When a surface Zn atom (bonded to 3 O, and to Cl of the adsorbate; level with the adsorbate-free surface's top heavy atom; one of 2 alike) beside intact adsorbed HfCl4 on wurtzite (B4) ZnO with a bare (10-10) surface (θ = 0.75 nm⁻²) is calculated with r²SCAN ΔSCF on r²SCAN+rVV10 geometries (remark: its lab check passed, but had no case like this), the core-level Zn 2p3/2 binding-energy shift (relative to the substrate's own line) is 0.35 eV, the initial-state part of the Zn 2p3/2 shift (relative to the substrate's own line) is 0.29 eV and the final-state (screening) part of the Zn 2p3/2 shift (relative to the substrate's own line) is 0.06 eV.